Compound; Symmetry; Functional; Formation energy [eV per atom]
La4N3H2F; P2/m; PET-MAD-S 1.6 (machine-learned potential); -1.73